r2SCAN0 gives P on the O site (site 3 of 3) in MgY2HfO6 (P21/c, monoclinic) (1-in-24 replacement) a calculated energy separation between the highest filled and lowest empty states of 2.849 eV, a M_tot per cell of 1 μB and a largest on-site spin moment of 0.476 μB.
BEEF-vdW gives W substituting for Ge in stannite Cu2ZnGeS4 (I-42m) (1 in 4) (remark: doubtful: the moment doesn't fit the electron count, so bands are partly filled on this k-mesh) a calculated energy separation between the highest filled and lowest empty states of 0.000 eV.
r2SCAN+SOC gives In5Ga3As8 (R3, rhombohedral) a calculated energy separation between the highest filled and lowest empty states of 0.000 eV.
DFT (LDA) gives a neutral S vacancy in PbSn2SSe2 (I4/mmm) (30-atom cell) a calculated energy separation between the highest filled and lowest empty states of 0.063 eV.
DFT (LDA) gives Ge on the Sb site in AgSbTe2 (I41/amd, tetragonal) (1-in-8 replacement) a calculated energy separation between the highest filled and lowest empty states of 0.000 eV.
PBEsol0 predicts that As on the S site (site 3 of 3) in La3CuSiS7 (P63, hexagonal) (1-in-28 replacement) has a calculated energy separation between the highest filled and lowest empty states of 1.737 eV, a M_tot per cell of 1 μB and a largest on-site spin moment of 0.331 μB.
DFT (LDA) gives SrSn2As2 (R-3m) a calculated energy separation between the highest filled and lowest empty states of 0.000 eV.
DFT-HSE06 gives a neutral In vacancy (site 1 of 5) in In5AlAs3Sb3 (Pm) (24-atom cell) a calculated energy separation between the highest filled and lowest empty states of 0.000 eV.